Task: estimate the PBEsol result for GdGeO in C2/m.
Answer: mean distance from the Ge site to its 3 nearest neighbours 2.483 Å